First-principles data

Task: estimate the r2SCAN+rVV10 result for monogermane (P4₂/mcm, No. 132).
Answer: E_f 0.33 eV atom⁻¹

Task: estimate the r2SCAN result for FeRh₂ intermetallic (I4/mmm, No. 139).
Answer: E_f -0.09 eV atom⁻¹

Task: estimate the PBE result for orthorhombic LaTiO3 (Pnma).
Answer: E_f -3.20 eV atom⁻¹

Q: What does r2SCAN give for Fe2NiPd (P4/mmm)?
A: The E_f is -0.09 eV atom⁻¹.

Task: estimate the r2SCAN result for Tc5SiB2 (I4/mcm).
Answer: E_f -0.34 eV atom⁻¹

Task: estimate the r2SCAN+rVV10 result for Mn₄CuBi₄ intermetallic (P-3m1, No. 164).
Answer: E_f 0.04 eV atom⁻¹

Q: What does r2SCAN give for ZrPtBe intermetallic (Pnma, No. 62)?
A: The E_f is -0.91 eV atom⁻¹.

Task: estimate the HSE06+D3 result for Cs₅O₂F₅ (Cmmm, No. 65).
Answer: E_f -2.31 eV atom⁻¹

Q: What does r2SCAN give for Ti₂Co₂Si (titanium cobalt silicide) (Immm, No. 71)?
A: The E_f is -0.46 eV atom⁻¹.

Q: What does r2SCAN give for Li₈CeC (lithium cerium carbide) (P4/nmm, No. 129)?
A: The E_f is -0.03 eV atom⁻¹.

Q: What does PBE give for Li₇Sc₂Zn₃ intermetallic (P4/mmm, No. 123)?
A: The E_f is -0.15 eV atom⁻¹.

Task: estimate the r2SCAN result for LaOsAl₂ intermetallic (Cmcm, No. 63).
Answer: E_f -0.50 eV atom⁻¹

Q: What does r2SCAN give for ZrFe₄Al intermetallic (F-43m, No. 216)?
A: The E_f is -0.19 eV atom⁻¹.

Task: estimate the r2SCAN+D4 result for P4O9 (R-3m).
Answer: E_f -2.02 eV atom⁻¹

Task: estimate the r2SCAN result for KNbSe3 (Cmc21).
Answer: E_f -1.10 eV atom⁻¹

Q: What does r2SCAN+rVV10 give for TlYTe₂ (thallium yttrium telluride) (P-3m1, No. 164)?
A: The E_f is -1.21 eV atom⁻¹.